Crystal & Space group & Method & Result \\
\hline
VMg$_3$O$_4$ & Cmmm & r²SCAN+U & B/G 1.35; speed of sound (longitudinal) 9.12 km s⁻¹; sound velocity v$_T$ (shear mode) 5.57 km s⁻¹; mean sound speed 6.15 km s⁻¹; Debye temperature 865 K; minimum lattice contribution to the thermal conductivity 2.5 W/(m K) \\
C16H38I2N4O2 & P-1 & r²SCAN+rVV10 shifted to the HSE06 gap & principal refractive index at 589 nm (34° from b) 1.66; refractive index at 589 nm in a direction 38° from the a axis 1.71; refractive index at 44° from [001] at a wavelength of 589 nm 1.75 \\